First-principles data

Compound	Space group	Case	Method	Result
MnFeGe2	#123	-2.25% biaxial strain in the (100) plane	PBEsol+SOC	density of states within about 0.2 eV of the Fermi level 0.733 states/eV per atom; largest spin moment on one atom 0.724 μB; largest orbital moment on one atom, in size 0.014 μB
TiTa	#59	-	HSE	density of states within about 0.2 eV of the Fermi level 0.789 states/eV per atom; shear modulus (Hill average) 59.54 GPa; Young's modulus (Hill average) 158.8 GPa; Poisson's ratio (Hill average) 0.334; longitudinal speed of sound in a polycrystal 4.714 km/s; transverse speed of sound in a polycrystal 2.355 km/s
HfTiNbSn	#99	-	N12	density of states within about 0.2 eV of the Fermi level 0.730 states/eV per atom; mean Fermi velocity 3.604 10⁵ m/s
A15 Ti3Pt	-	+1.5% shear strain between [110] and [001]	r²SCAN	density of states within about 0.2 eV of the Fermi level 1.191 states/eV per atom; energy relative to the unstrained cell 0.584 meV/atom; shear stress 0.796 GPa